DFT results

ordered Zr2ZnIn0.5Ga0.5 (Cmmm, #65) / SOGGA (remark: doubtful: it includes the strain energy of another functional's geometry) / energy of mixing from Zr2ZnIn and Zr2ZnGa in the I4/mmm structure 9.519 meV/atom